compound, space group, method, remark, energy relative to the composition-weighted average of MnCoZn2 and MnCuZn2 in their Pmmm forms [meV/atom]
Mn-Co-Cu-Zn compound Mn4CoCu3Zn8, Fmmm, DFT (PBEsol), doubtful: the cell and its end members may not have kept one structure, 25.82